First-principles data

According to r2SCAN+U, Ni2 Np1 O8 Pd1 in Cmmm has a volume of 11.1 Å³/atom. At the r2SCAN meta-GGA level, As4 Cu1 La2 Rh3 in P-4m2 shows a volume-specific absorption cross-section σ_abs/V of a small sphere in H₂O (400–700 nm) of 17 μm²/μm³ and a volume-specific absorption cross-section σ_abs/V of a small sphere in H₂O (700–1350 nm) of 8.0 μm²/μm³. At the r2SCAN+rVV10 level, Ba2 Ga1 S5 Sc1 in Cmc21 shows an E_above_hull of 17 meV per atom, a cohesive energy per atom of 5.02 eV/atom and a density ρ of 4.08 g cm⁻³. At the r2SCAN meta-GGA level, Ti2VCo in Fm-3m shows a formation energy of -0.16 eV/atom. At the r2SCAN meta-GGA level, Rh1 Zn6 in Cmmm shows an ε″ (interband, 3 eV) of 19 and an ε″ (interband, 5 eV) of 7.3. According to r2SCAN+U, Cu2Al6O5(BO3)4 in Cm has a net magnetization of 0.00 μ_B/atom. According to r2SCAN meta-GGA, Sr2CuRuO6 in Cm has a ratio of bulk modulus to shear modulus of 2.83, a longitudinal wave velocity of 5.96 km/s, a transverse sound velocity of 2.92 km/s, a Debye-averaged speed of sound of 3.28 km/s, a Debye temperature of 428 K and a glass limit of κ_lat of 1.3 W m⁻¹ K⁻¹. At the r2SCAN meta-GGA level, La1 N2 O1 V1 in P1 shows an E_above_hull of 20 meV per atom, a cohesive energy per atom of 6.21 eV/atom and a density ρ of 6.44 g cm⁻³. According to r2SCAN meta-GGA, Al3 Co4 Ti2 in P-3m1 has an ε″ (interband, 0.5 eV) of 31, an ε″ (interband, 0.75 eV) of 23, an ε″ (interband, 1 eV) of 21, an ε″ (interband, 1.25 eV) of 20, an ε″ (interband, 1.5 eV) of 17 and an ε″ (interband, 2 eV) of 19. According to r2SCAN+rVV10, Cl1 Rb1 Te2 Th1 in P21/m has a m*_DOS (electrons) of 1.7 m0, a conduction-band effective DOS at 300 K of 5.5e+19 cm⁻³, a splitting between the lowest and second-lowest conduction bands of 0.29 eV, a hole effective mass of 1.5 m0, a hole density-of-states effective mass of 1.9 m0 and a valence-band effective DOS at 300 K of 6.7e+19 cm⁻³. At the r2SCAN+rVV10 level, Hg1 Se2 Zn1 in Pnma shows a zz component of the Zn electric-field-gradient tensor in its principal axis system of 6.39 ×10²¹ V/m², a (V_xx − V_yy)/V_zz at the Zn site of 0.44, a magnitude of e²qQ/h at the Zn site of 18.9 MHz and a highest NQR transition frequency for Zn of 5.47 MHz. According to r2SCAN meta-GGA, Cu1 Pt2 Rh1 in Cmmm has a formation energy of -0.12 eV/atom. At the r2SCAN meta-GGA level, Ca3 Ga8 in Immm shows a ρλ along the worst axis of 105 ×10⁻¹⁶ Ω m². At the r2SCAN+rVV10 level, Cu1 La3 N1 in P4/mbm shows a zz component of the Cu electric-field-gradient tensor in its principal axis system of -3.48 ×10²¹ V/m², a (V_xx − V_yy)/V_zz at the Cu site of 0.38, a magnitude of e²qQ/h at the Cu site of 18.5 MHz, a highest NQR transition frequency for Cu of 9.46 MHz, a zz component of the N electric-field-gradient tensor in its principal axis system of -0.38 ×10²¹ V/m² and a (V_xx − V_yy)/V_zz at the N site of 0.00. According to r2SCAN meta-GGA, Mg1 Pd1 Sr6 in Amm2 (remark: metallic, and in good metals electrons carry most of the heat) has a ratio of bulk modulus to shear modulus of 2.24, a longitudinal wave velocity of 2.73 km/s, a transverse sound velocity of 1.44 km/s, a Debye-averaged speed of sound of 1.61 km/s, a Debye temperature of 135 K and a glass limit of κ_lat of 0.25 W m⁻¹ K⁻¹. At the r2SCAN+U level, GeW6O18 in Amm2 shows a formation energy of -2.09 eV/atom. According to r2SCAN meta-GGA, Ti2Fe2Rh2InGa in P-4m2 has a Bader partial charge averaged over Ti sites of 1.37 e, a Bader partial charge averaged over Fe sites of -0.17 e, a Bader partial charge averaged over Rh sites of -1.29 e, a Bader partial charge averaged over In sites of 0.06 e and a Bader partial charge averaged over Ga sites of 0.11 e. At the r2SCAN meta-GGA level, Cu1 La2 O12 Se4 in P21/c shows a second-order elastic constant C44 of 29.8 GPa, a second-order elastic constant C55 of 20.4 GPa, a second-order elastic constant C66 of 16.4 GPa, a second-order elastic constant C15 of -12.6 GPa, a second-order elastic constant C25 of -5.9 GPa and a second-order elastic constant C35 of -1.5 GPa. At the r2SCAN meta-GGA level, Fe1 Ge2 Nd1 in P-1 shows a Bader partial charge averaged over Nd sites of 1.52 e, a Bader partial charge averaged over Fe sites of -0.05 e and a Bader partial charge averaged over Ge sites of -0.73 e. According to r2SCAN meta-GGA, F12 Na6 Pd1 in P-1 has a net magnetization of 0.00 μ_B/atom. According to r2SCAN meta-GGA, N1 Pa1 Sn1 in P4/nmm has a CIE 1976 lightness of 78, a redness (a*) of -1, a b* of 0.00 and a CIELAB chroma of 1. According to r2SCAN meta-GGA, La6RuZn2 in Amm2 has a ρλ along the worst axis of 48.7 ×10⁻¹⁶ Ω m². According to r2SCAN+rVV10, As2 Ba1 Pt2 Sr1 in P-3m1 has a Fermi-level density of states of 0.71 per eV per atom. According to r2SCAN meta-GGA, As1 Ba1 Fe2 P1 in I4mm has a 5p orbital population per Ba atom (occupied states) of 6.0, a DOS-weighted average of E − E_F over occupied Ba 5p states of -14.00 eV, a 3d orbital population per Fe atom (occupied states) of 6.7, a DOS-weighted average of E − E_F over occupied Fe 3d states of -2.86 eV, a 4s orbital population per As atom (occupied states) of 1.7 and a DOS-weighted average of E − E_F over occupied As 4s states of -11.32 eV. According to r2SCAN meta-GGA, Ag1 Cu1 Sr2 in Amm2 has a Cu–Ag nearest-neighbor distance of 2.69 Å, a Sr–Ag nearest-neighbor distance of 3.24 Å and a Sr–Cu nearest-neighbor distance of 3.24 Å. At the r2SCAN meta-GGA level, Au3 Zr2 in P4/nmm shows a DOS at E_F with SOC of 0.43 per eV per atom. At the r2SCAN meta-GGA level, Ba1 Ca2 La1 Ni1 in P4/mmm shows an ε″ (interband, 0.5 eV) of 48, an ε″ (interband, 0.75 eV) of 32, an ε″ (interband, 1 eV) of 26, an ε″ (interband, 1.25 eV) of 21, an ε″ (interband, 1.5 eV) of 17 and an ε″ (interband, 2 eV) of 15. According to r2SCAN+rVV10, Ba2 Ga1 Mn1 Se5 in Cmc21 has a relative change in magnetic moment per unit volumetric strain, (dM/M)/(dV/V) of 0.07 and a K of 38.0 GPa. According to r2SCAN meta-GGA, Ge1 Hf2 N1 in P63/mmc has a magnitude of e²qQ/h at the Ge site of 74.3 MHz, a highest NQR transition frequency for Ge of 12.4 MHz, a zz component of the N electric-field-gradient tensor in its principal axis system of -0.18 ×10²¹ V/m², a (V_xx − V_yy)/V_zz at the N site of 0.00, a magnitude of e²qQ/h at the N site of 0.090 MHz and a highest NQR transition frequency for N of 0.068 MHz. At the r2SCAN meta-GGA level, Sc2ZrGaN in P4/mmm shows a 4p orbital population per Ga atom (occupied states) of 2.7, a DOS-weighted average of E − E_F over occupied Ga 4p states of -2.35 eV, a 2p orbital population per N atom (occupied states) of 4.2 and a DOS-weighted average of E − E_F over occupied N 2p states of -4.94 eV. At the r2SCAN meta-GGA level, Ni1 Pd6 Pt1 in P4/mmm shows a real part of the relative permittivity at 633 nm of -19 and an ε″(633 nm) of 19. At the r2SCAN meta-GGA level, W1 Zn1 Zr2 in P4/mmm shows an ε″ (interband, 0.5 eV) of 66, an ε″ (interband, 0.75 eV) of 48, an ε″ (interband, 1 eV) of 25, an ε″ (interband, 1.25 eV) of 20, an ε″ (interband, 1.5 eV) of 16 and an ε″ (interband, 2 eV) of 16.